{"formula": "Pb3Cd3S2Se4", "sg": "P4mm", "xc": "rev-vdW-DF2", "theoretical VBM–CBM gap [eV]": 0.0}
{"formula": "In2BAlN4", "sg": "I-4", "case": "-2% biaxial strain in the (001) plane", "xc": "PBE+D4", "theoretical VBM–CBM gap [eV]": 1.6}
{"formula": "tetragonal ScYN2", "sg": "P4/mmm", "case": "-3% [100] uniaxial strain", "xc": "DFT-PBEsol", "theoretical VBM–CBM gap [eV]": 0.0}
{"formula": "monoclinic ordered Mg0.5Zn0.5O", "sg": "C2/m", "case": "+3% [010] uniaxial strain", "xc": "r2SCAN+D3(BJ)-ATM", "theoretical VBM–CBM gap [eV]": 2.6, "lab value": "Mg0.5Zn0.5O (alloy): band gap = 4.5 eV (film)"}
{"formula": "tetragonal GeInSbSe4", "sg": "I-4m2", "xc": "rev-vdW-DF2", "theoretical VBM–CBM gap [eV]": 0.0}
{"formula": "B1 sodium bromide", "case": "at p = 4.5 GPa", "xc": "HSE06@PBE", "theoretical VBM–CBM gap [eV]": 5.8, "lab value": "NaBr (rock-salt, Fm-3m) at ambient pressure: band gap = 7.5 eV (approximate)"}
{"formula": "monoclinic NiMnB2P2", "sg": "Pm", "case": "+1.2% (010) biaxial strain", "xc": "DFT-PBEsol", "theoretical VBM–CBM gap [eV]": 0.0}
{"formula": "orthorhombic Ti8CN3", "sg": "C222", "case": "+2.4% (001) biaxial strain", "xc": "DFT (LDA)", "theoretical VBM–CBM gap [eV]": 0.0}